DFT results

crystal & space group & case & theory & density of states within about 0.4 eV of the Fermi energy [states/eV per atom] & configurational energy relative to the ordered Cmc21 structure containing 44% unlike pairs [meV/atom] \\
\hline
VSi$_2$C$_3$ & #36 & ordering with Cmc21 symmetry, 33% of pairs unlike & DFT (r2SCAN) & 0.288 & -37.22 \\